First-principles data

AlGa₅P₆ [P3m1] by HSE06@PBE -> calculated smallest direct gap 2.141 eV
NbO₆ScSr₂ [P4/mmm] by PBEsol -> calculated smallest direct gap 0.924 eV